Calculated properties

## pair of neutral Zn and In atoms in vacuum, most stable electronic state found, plus sign indicates excess positive charge on the In side
scalar-relativistic r²SCAN results
dipole moment μ at an interatomic distance of 0.3 Å: -1.37 D
dipole moment μ at an interatomic distance of 0.35 Å: 0.53 D
dipole moment μ at an interatomic distance of 0.4 Å: -0.48 D
dipole moment μ at an interatomic distance of 0.45 Å: -0.11 D
dipole moment μ at an interatomic distance of 0.5 Å: -1.24 D
dipole moment μ at an interatomic distance of 0.6 Å: -1.79 D

## gaseous Rh(Me-amd)(C2H4), name: (N,N'-dimethylacetamidinato)(ethylene)rhodium
ωB97M-V without VV10//ωB97X-D3(BJ) results
electric dipole moment: 2.50 D

## gaseous SiH(OMe)3
PBE0-D3(BJ) results
molecular dipole moment: 1.27 D
energy of the highest occupied molecular orbital: -8.22 eV
theoretical HOMO–LUMO gap: 8.08 eV
zero-point vibrational correction: 360.3 kJ/mol
molar entropy under standard conditions of pressure, 298 K: 430 J/(mol K)
strongest IR band position (harmonic): 1148 1/cm

## gaseous SnClBr, name: bromochlorotin
ωB97M-V without VV10//ωB97X-D3(BJ) results
electric dipole moment: 3.06 D

## gaseous GaMe2(OAc), name: (acetato)dimethylgallium
ωB97M-V without VV10//ωB97X-D3(BJ) results
electric dipole moment: 0.74 D

## gaseous Sn(tBu)Cl3
PBE0-D3(BJ) results
molecular dipole moment: 4.29 D
energy of the highest occupied molecular orbital: -8.17 eV
theoretical HOMO–LUMO gap: 6.17 eV
zero-point vibrational correction: 327.4 kJ/mol
molar entropy under standard conditions of pressure, 298 K: 457 J/(mol K)
strongest IR band position (harmonic): 376 1/cm

## gaseous AlMe(AsH3), name: (arsine)(methyl)aluminium
ωB97M-V without VV10//ωB97X-D3(BJ) results
electric dipole moment: 1.77 D

## gaseous Ti(NCO)4, name: tetrakis(isocyanato)titanium
ωB97M-V without VV10//ωB97X-D3(BJ) results
electric dipole moment: 0.02 D

## gaseous SiMe(vinyl), name: methyl(vinyl)silicon
ωB97M-V without VV10//ωB97X-D3(BJ) results
electric dipole moment: 1.30 D

## gaseous AlF2I, name: difluoroiodoaluminium
ωB97M-V without VV10//ωB97X-D3(BJ) results
electric dipole moment: 1.13 D

## gaseous YCl3(PMe3)
PBE0-D3(BJ) results
molecular dipole moment: 5.39 D
energy of the highest occupied molecular orbital: -8.17 eV
theoretical HOMO–LUMO gap: 7.05 eV
zero-point vibrational correction: 307.8 kJ/mol
molar entropy under standard conditions of pressure, 298 K: 505 J/(mol K)
strongest IR band position (harmonic): 359 1/cm

## gaseous In2(C4H10N2O2)(iPr)4 (C4H10N2O2 has SMILES CN([O-])CCN(C)[O-]), from the crystal with space group P-1, 2 formula units per primitive cell, hypothetical packing copied from the Ga analogue
rev-vdW-DF2 results
electric dipole moment: 3.39 D
d_avg(In–O): 2.162 Å
d_avg(In–C): 2.203 Å
d_avg(In–N): 2.338 Å

## gaseous PMe2(NH2)
PBE0-D3(BJ) results
molecular dipole moment: 1.66 D
energy of the highest occupied molecular orbital: -6.45 eV
theoretical HOMO–LUMO gap: 6.21 eV
zero-point vibrational correction: 266.8 kJ/mol
molar entropy under standard conditions of pressure, 298 K: 327 J/(mol K)
strongest IR band position (harmonic): 484 1/cm

## gaseous GaC4Cl2H10N, the monomer of Ga2(NHtBu)2Cl4, from the crystal with space group P21/c, 2 formula units per primitive cell
rev-vdW-DF2 results
electric dipole moment: 3.32 D
harmonic frequency of the softest vibrational mode: 23 1/cm

## pair of neutral S and Ti atoms in vacuum, most stable electronic state found, plus sign indicates excess positive charge on the Ti side
scalar-relativistic r²SCAN results
dipole moment μ at an interatomic distance of 0.15 Å: 0.02 D
dipole moment μ at an interatomic distance of 0.2 Å: 0.15 D
dipole moment μ at an interatomic distance of 0.25 Å: -1.47 D
dipole moment μ at an interatomic distance of 0.3 Å: 0.79 D
dipole moment μ at an interatomic distance of 0.35 Å: 7.46 D
dipole moment μ at an interatomic distance of 0.4 Å: 7.50 D

## gaseous Hf(CH2Ph)Cl3, name: (benzyl)trichlorohafnium
ωB97M-V without VV10//ωB97X-D3(BJ) results
electric dipole moment: 3.78 D